Computed values

| Formula | Space group | System | Method | Remark | Result | experiment |
|---|---|---|---|---|---|---|
| amorphous Al2O3 surface with an OH density of 7.2 nm⁻² | - | reaction [C4H10O3Si]H* + MoO2Cl2 → [C4H10O3Si]MoO2Cl* + HCl at a full inhibitor layer of butyltrihydroxysilane (bound by Si(nBu)(OH)3 + OH* → SiC4H11O3* + H2O; 3.6 per nm²), less one molecule per cell,, 1.11 nm² cell, gas at 10 Pa | transition-state theory on ωB97M-V//r²SCAN+rVV10 | not checked against measurements; an unconfirmed saddle; one patch of a glass that a learned potential made; the reference layer relaxed to a lower form; the slab has a lower form; with estimated vibrations | log10(k/s⁻¹) from the adsorbed state at 400 °C 5.8 | - |
| diamond cubic Si | - | substitutional As impurity next to the F interstitial (As_Si–F_i), charge 0, C3v symmetry, atom: the defect's F, with 1 Si as neighbours | RPBE at r²SCAN's lattice | - | local-mode wavenumber in the Einstein approximation (stiffest direction, all other atoms clamped, 64-site cell) 363 cm^-1 | - |
| B1 HfN | - | - | RPBE | - | a 4.575 Å | a = 4.51 Å (cubic, powder) |
| bare β-Ga2O3(010) | - | surface Ga atom (bonded to 4 O; 0.4 Å below the surface's top heavy atom; one of 4 alike) | HSE06 ΔSCF on r²SCAN+rVV10 geometries | its lab check passed, but had no case like this; the surface is metastable, as it has a lower form | ΔE_B(Ga 2p3/2) relative to the substrate line 0.18 eV | - |
| tetragonal HfO2 (P42/nmc) whose cation sites are 12.5% La and 6.25% Ce and whose O sites are 3.12% vacant for charge compensation | - | stress-free, one quasi-random Hf26La4Ce2O62 cell | HSE06 on r²SCAN+rVV10 geometries | not checked against measurements; the tetragonal cell is distorted, and is tetragonal only on average | calculated E_g (counting any defect levels) 3.24 eV | - |
| Pd | Fm-3m, cubic | O bound to a monovacancy, vacancies in equilibrium, under 1 bar of O2, if no compound forms | PBEsol on rescaled r²SCAN geometries | not checked against measurements; run without spin, though r2SCAN would give the crystal moments | base-10 logarithm of the solid solubility of oxygen at 100 °C in atoms per matrix atom -20.1; base-10 logarithm of the solid solubility of oxygen at 400 °C in atoms per matrix atom -12.8; base-10 logarithm of the solid solubility of oxygen at 800 °C in atoms per matrix atom -9.3 | - |
| appearance of F⁺ from gaseous NiF2 under electron impact (co-products: NiF + 2 e⁻) | - | - | CCSD(T)//ωB97X-D3(BJ) | not checked against measurements | thermochemical reaction threshold ΔE(0 K) 22.55 eV | - |
| layered hexagonal GaN alloyed with Sc (41.7% of the cation sublattice), flat layers imposed | - | stress-free, one quasi-random Ga28Sc20N48 cell | HSE06 on r²SCAN+rVV10 geometries | this method missed its lab check | calculated E_g (counting any defect levels) 2.84 eV | - |
| Ru | P6_3/mmc, hexagonal | freestanding 0.94-nm-thick (10-10)-oriented thin film, 8 atomic layers, both faces Ru-terminated and cut 0.78 Å above the next layer, 300 K, current along [0001] | RPBE on rescaled r²SCAN geometries | not checked against measurements; functionals differ widely on its moments | ballistic conductance per unit width at E − E_F = -0.2 eV 12.4 G₀/nm; ballistic conductance per unit width at E − E_F = -0.1 eV 13.6 G₀/nm; ballistic conductance per unit width at E − E_F = +0.1 eV 16.9 G₀/nm; ballistic conductance per unit width at E − E_F = +0.2 eV 17.4 G₀/nm | - |
| vapor-phase conversion of AlCl3 and CH3 into AlCl2 and CH3Cl by an abstraction mechanism | - | - | ωB97M-V//ωB97X-D3(BJ) | - | ΔH_rxn at 298 K 134.4 kJ/mol; molar Gibbs energy change on reaction at 100 °C and a pressure of 1 bar 128.8 kJ/mol; molar Gibbs energy change on reaction at 200 °C and a pressure of 1 bar 127.8 kJ/mol; molar Gibbs energy change on reaction at 300 °C and a pressure of 1 bar 127.0 kJ/mol; molar Gibbs energy change on reaction at 400 °C and a pressure of 1 bar 126.5 kJ/mol | - |
| molybdenite (MoS2) | P6_3/mmc, hexagonal | Ir dopant on a Mo site (Ir_Mo) | HSE | - | zero-phonon line for hole capture in charge state -1 0.83 eV; lattice relaxation energy for hole capture by the -1 charge state 0.26 eV; mean energy of the phonons coupled to hole capture by a centre of charge -1 17 meV; crossing-point barrier for nonradiative multiphonon hole capture by the center in charge state -1 0.32 eV; vertical emission energy for radiative hole capture by the -1 state 0.57 eV; full width at half maximum of the emission band at room temperature for hole capture at charge -1 0.28 eV | - |
| β-Si3N4(0001) with 6.0 Si-H and 6.0 NH per nm² | - | recoil ejection of NH from the surface, kick along the outward normal to the group NH as a whole, which has 2 N-Si bonds to the surface and whose N lies 1.22 Å below the highest atom, 1.50 nm² cell at 0 K | r²SCAN molecular dynamics | not checked against measurements | outward E_kin of NH after escape (estimate for 11.21 eV recoil) 0.21 eV; outward E_kin of NH after escape (estimate for 11.89 eV recoil) 1.72 eV; outward E_kin of NH after escape (estimate for 13.29 eV recoil) 3.81 eV | - |